Q: What does r2SCAN give for the NbSr–a-ZrO2 interface (remark: a learned potential made the glass; this method failed a lab check: effective work function on HfO₂)?
A: The EWF is 3.51 eV.

Q: What does r2SCAN give for the CoIr–a-HfO2 interface (remark: a learned potential made the glass; this method failed a lab check: effective work function on HfO₂)?
A: The EWF is 4.60 eV.

Task: estimate the r2SCAN result for the La3Mg–a-Al2O3 interface (remark: a learned potential made the glass; this method failed a lab check: effective work function on HfO₂).
Answer: EWF 3.35 eV

Task: estimate the r2SCAN result for the Ta3Pt–a-HfO2 interface (remark: a learned potential made the glass; this method failed a lab check: effective work function on HfO₂).
Answer: EWF 3.78 eV

Q: What does r2SCAN give for the CuTc–a-ZrO2 interface (remark: a learned potential made the glass; this method failed a lab check: effective work function on HfO₂)?
A: The EWF is 4.12 eV.

Task: estimate the r2SCAN result for the Co3Hf–a-Al2O3 interface (remark: a learned potential made the glass; this method failed a lab check: effective work function on HfO₂).
Answer: EWF 3.97 eV

Q: What does r2SCAN give for the Cr3Rh–a-ZrO2 interface (remark: a learned potential made the glass; this method failed a lab check: effective work function on HfO₂)?
A: The EWF is 4.22 eV.

Q: What does r2SCAN give for the GaTa–a-ZrO2 interface (remark: a learned potential made the glass; this method failed a lab check: effective work function on HfO₂)?
A: The EWF is 4.05 eV.

Q: What does r2SCAN give for the PtZr–a-Al2O3 interface (remark: a learned potential made the glass; this method failed a lab check: effective work function on HfO₂)?
A: The EWF is 3.92 eV.

Task: estimate the r2SCAN result for the Pt–a-SiO2 interface (remark: a learned potential made the glass).
Answer: EWF 5.11 eV, Φ_m of the separated electrode 5.38 eV and rigid work of separation 0.415 J/m^2

Task: estimate the r2SCAN result for the Sr3Hf–a-Al2O3 interface (remark: a learned potential made the glass; this method failed a lab check: effective work function on HfO₂).
Answer: EWF 3.40 eV

Task: estimate the r2SCAN result for the Hf3Sc–a-SiO2 interface (remark: a learned potential made the glass).
Answer: EWF 3.50 eV, Φ_m of the separated electrode 3.21 eV and rigid work of separation 3.01 J/m^2